When WOBr4 (space group I4) is calculated with r2SCAN+rVV10, the W RMS displacement per axis at 298 K is 0.103 Å, the O RMS displacement per axis at 298 K is 0.121 Å and the Br RMS displacement per axis at 298 K is 0.138 Å.
When In4CdP4Se (space group R3m) is calculated with r2SCAN+rVV10, the Cd RMS displacement per axis at 298 K is 0.138 Å, the In RMS displacement per axis at 298 K is 0.107 Å, the P RMS displacement per axis at 298 K is 0.102 Å and the Se RMS displacement per axis at 298 K is 0.119 Å.
When Co2Sr3O4Cl2 (space group I4/mmm) is calculated with r2SCAN+U, the Sr RMS displacement per axis at 298 K is 0.083 Å, the Co RMS displacement per axis at 298 K is 0.076 Å, the O RMS displacement per axis at 298 K is 0.089 Å and the Cl RMS displacement per axis at 298 K is 0.105 Å.
When AlLaBa2S5 (space group Cmc21) is calculated with r2SCAN+rVV10, the Ba RMS displacement per axis at 298 K is 0.104 Å, the La RMS displacement per axis at 298 K is 0.096 Å, the Al RMS displacement per axis at 298 K is 0.100 Å and the S RMS displacement per axis at 298 K is 0.104 Å.